- beryllium chromite (space group Pnma, orthorhombic), temperature: 600: Boltzmann equation in r2SCAN+U mean phonon Γ/ω at 600 K (r2SCAN+U BTE) 1.06 %, coherence fraction κ$_{C}$/κ$_{L}$ at 600 K (r2SCAN+U, BTE) 2.99 %